Simulation summary

According to r2SCAN+rVV10, Rb4Ag2BiAs (space group Amm2, no. 38) has an electron effective mass of 0.27 m_e.
According to r2SCAN meta-GGA, Ge2Ta2O8(SO4) (space group Cc, no. 9) has an electron effective mass of 9.10 m_e.
At the r2SCAN+rVV10 level, Cd(BrO3)2·2H2O (space group P212121) shows an electron effective mass of 2.70 m_e.
According to r2SCAN+rVV10, (NH4)2SnP4O13 (space group P-1) has an electron effective mass of 0.82 m_e.
At the r2SCAN+rVV10 level, Cs2SrEuSb2 (space group P-4m2) shows an electron effective mass of 0.44 m_e.
According to r2SCAN+rVV10, Na3PrY2Te6 (space group C2/m, no. 12) has an electron effective mass of 0.46 m_e.
At the r2SCAN meta-GGA level, MgTiTeO6 (space group P-31c) shows an electron effective mass of 1.20 m_e.
At the r2SCAN meta-GGA level, Sr2CdNpO6 (space group P21/c, no. 14) shows an electron effective mass of 8.30 m_e.
According to r2SCAN+rVV10, Ag3VSe2S2 (space group Cmm2) has an electron effective mass of 5.50 m_e.
At the r2SCAN+rVV10 level, Rb3TaS4 (space group Pnma) shows an electron effective mass of 2.50 m_e.
According to r2SCAN+U, KFeTeO6 (space group P312, no. 149) has an electron effective mass of 3.40 m_e.
At the r2SCAN meta-GGA level, KPdPaS3 (space group Cmcm, no. 63) shows an electron effective mass of 9.70 m_e.
At the r2SCAN meta-GGA level, Ag2VF7 (space group C2/c, no. 15) shows an electron effective mass of 35.00 m_e.
At the r2SCAN+rVV10 level, NH4NaPO3F·H2O (space group Pc) shows an electron effective mass of 0.53 m_e.
At the r2SCAN meta-GGA level, CsTlSnO3 (space group C2/c, no. 15) shows an electron effective mass of 0.74 m_e.
According to r2SCAN meta-GGA, Nd2ThS5 (space group Pnma, no. 62) has an electron effective mass of 0.70 m_e.
At the r2SCAN+rVV10 level, Ca4GeSe5 (space group I4) shows an electron effective mass of 0.44 m_e.
At the r2SCAN+U level, Li2Fe2TiO5 (space group P1) shows an electron effective mass of 6.10 m_e.
At the r2SCAN+U level, GaCrCl2F (space group P4/mmm, no. 123) shows an electron effective mass of 0.34 m_e.
According to r2SCAN meta-GGA, Sr2RhSnO6 (space group P21/c, no. 14) has an electron effective mass of 5.10 m_e.
According to r2SCAN+rVV10, C11H8O3 (space group C2/c, no. 15) has an electron effective mass of 2.10 m_e.
According to r2SCAN+rVV10, Li2Hf(OH)6 (space group R-3, no. 148) has an electron effective mass of 0.55 m_e.
According to r2SCAN+U, Rb3UO4 (space group Cmmm) has an electron effective mass of 0.85 m_e.
At the r2SCAN meta-GGA level, Bi2MgS4 (space group C2/m, no. 12) shows an electron effective mass of 0.40 m_e.
According to HSE06 + SOC, AgCuO2 (space group C2/m, no. 12) has an electron effective mass of 1.10 m_e.
According to r2SCAN meta-GGA, BaSrZrO4 (space group I4mm, no. 107) has an electron effective mass of 0.57 m_e.
According to r2SCAN meta-GGA, defect wurtzite C2HN3 has an electron effective mass of 0.60 m_e.
At the r2SCAN+rVV10 level, RbNaTcCl6 (space group P-31c, no. 163) shows an electron effective mass of 19.00 m_e.
According to r2SCAN meta-GGA, Na2CaZnAs2 (space group Pmc21, no. 26) has an electron effective mass of 0.11 m_e.
At the r2SCAN+rVV10 level, RbK2GeSe3 (space group C2/m, no. 12) shows an electron effective mass of 0.71 m_e.
According to r2SCAN meta-GGA, NaBa4Sb3O12 (space group Im-3m, no. 229) has an electron effective mass of 0.38 m_e.
At the r2SCAN+rVV10 level, C14H18Cl2N2Pt (space group P21/c, no. 14) shows an electron effective mass of 7.50 m_e.